Computed values

a regular Si-O bond near the interface of monoclinic HfO2(001) on amorphous SiO2 (0.6 Å into the amorphous SiO2 from interface 1, total charge 0, reaction: Si-O + H2 → Si-H + H-O) was studied in HISS (remark: one path at one site in one model; the bonds that change differ from those named; may include a change elsewhere in the stack; more than one step, with one saddle converged; not checked against measurements), where its relative energy of the transition state (zero: separated neutral site and H2 gas molecule) equals 2.37 eV.